ordered In0.75Al1.25O3 (Ia-3d), interstitial hydrogen atom (H_i) / derived from HSE06, and from a hydrogen-like model (on r2SCAN's band mass), and from the study of a defect (r2SCAN, against HSE06's band edges) / formation energy of H⁺ at hydrogen's donor level 2.28 eV
Ru3SeS5 (P2_1) / r2SCAN meta-GGA / formation energy -0.66 eV/atom
CsLaIr4Si4 (P4/mmm) / r2SCAN meta-GGA / shear modulus 52 GPa / Young's modulus 128 GPa
Ba2HfZrN4 (I-4) / r2SCAN meta-GGA / shear modulus 31 GPa / Young's modulus 83 GPa
Gd2O3 (R-3m) / r2SCAN meta-GGA / formation energy -3.62 eV/atom [observed: Gd2O3 (C-type cubic (bixbyite), Ia-3): formation enthalpy -1830 kJ/mol (298 K)]
RbTh2P3 (P-3m1) / HSE06 with spin-orbit coupling / excess of the least direct gap over the band gap by HSE06 with spin-orbit coupling 0.02 eV / narrowing of HSE06's band gap by spin-orbit coupling 0.04 eV
NaBiS2 (R-3m), neutral Bi vacancy / r2SCAN+rVV10 / change of the net moment by a vacancy 0.00 μB
Sc2CBr (P6_3/mmc) / r2SCAN meta-GGA / magnetic moment 0.00 μB/atom